Calculated properties

At the PBEsol, with the gap widened to HSE06's level, MgCdZn₂S₄ [I4̄2m] shows an ε_∞ (scissor-corrected to the HSE06 gap) of 4.8 and a static dielectric constant with the band gap corrected to the HSE06 value of 8.1.
At the PBEsol, with the gap widened to HSE06's level, ScInO₃ [R3̄] shows an ε_∞ (scissor-corrected to the HSE06 gap) of 4.1 and a static dielectric constant with the band gap corrected to the HSE06 value of 16.1.
At the PBEsol, with the gap widened to HSE06's level, RbTl₂NbO₄ [Imm2] shows an ε_∞ (scissor-corrected to the HSE06 gap) of 3.6 and a static dielectric constant with the band gap corrected to the HSE06 value of 11.4.
According to PBEsol, with the gap widened to HSE06's, BaCdPF [P4/nmm] has an ε_∞ (scissor-corrected to the HSE06 gap) of 6.4 and a static dielectric constant with the band gap corrected to the HSE06 value of 20.1.
According to PBEsol, with the gap widened to HSE06's, zinc-blende magnesium selenide [F4̄3m] has an ε_∞ (scissor-corrected to the HSE06 gap) of 4.2 and a static dielectric constant with the band gap corrected to the HSE06 value of 6.8.